{"formula": "hafnium titanium silicide (HfTiSi4)", "sg": "#22", "case": "(110) face, 4.3 Å thin film", "xc": "DFT (PBE)", "remark": "doubtful: the average over energy may be far from the value at the Fermi level itself, and can even change the other way", "density of states within about 0.2 eV of the Fermi energy [states/eV per atom]": 0.477}